{"formula": "Ta2 Te4 Ti1", "sg": "C2/m", "xc": "DFT (r2SCAN)", "average Ti Bader charge [e]": 1.30, "average Ta Bader charge [e]": 1.06, "average Te Bader charge [e]": -0.86}